DFT results

Crystal	Symmetry	Functional	Result
RbK2WS4	I-42m	PBEsol	E_f -0.95 eV per atom
Ca4ZnHg3As4	P1	PET-MAD-S 1.6+D3(BJ) (machine-learned potential)	Hill shear modulus 22.44 GPa; Hill Young's modulus EH 58.55 GPa; maximum zone-centre vibrational frequency of the computational cell 219.2 1/cm; enthalpy of mixing ΔH_mix from the C2/m end members CaZnAs and CaHgAs -13.54 meV atom⁻¹; polycrystalline Poisson's ratio ν (Hill average) 0.305; longitudinal wave speed cL in a polycrystal 3.529 km/s